Calculated properties

Within DFT (r2SCAN), tetragonal Hf₄Pd₁₅In (P4/mmm) is found to have a mean Bader atomic volume of hafnium of 12.4 Å³, a mean Bader atomic volume of palladium of 16.8 Å³ and a mean Bader atomic volume of indium of 14.9 Å³.
Within DFT (r2SCAN), HfTa2Fe3 (P4/mmm) is found to have a mean Bader atomic volume of hafnium of 14.4 Å³, a mean Bader atomic volume of tantalum of 14.7 Å³ and a mean Bader atomic volume of iron of 15.0 Å³.
Within r2SCAN+rVV10, Rb3Na3CdI8 (R-3m) is found to have a mean Bader atomic volume of rubidium of 29.8 Å³, a mean Bader atomic volume of sodium of 10.4 Å³, a mean Bader atomic volume of cadmium of 19.4 Å³ and a mean Bader atomic volume of iodine of 55.5 Å³.
UPuFeIr (F-43m) was studied in DFT (r2SCAN), where its mean Bader atomic volume of uranium equals 17.9 Å³, its mean Bader atomic volume of plutonium equals 18.2 Å³, its mean Bader atomic volume of iron equals 12.6 Å³ and its mean Bader atomic volume of iridium equals 20.4 Å³.